DFT results

Within optB88-vdW//r2SCAN+rVV10, the reaction Hf(NMe2)4 → C8H23HfN4* + H* (by C-H scission; Hf(NMe2)4 = tetrakis(dimethylamido)hafnium) on pristine Ir(111) (1.02 nm² cell) (remark: r2SCAN+rVV10 missed its lab check on barriers; crowded by its periodic images) is found to have a reaction barrier from the adsorbed state of 1.01 eV and a transition-state energy referenced to the reactants at infinite separation of -2.49 eV.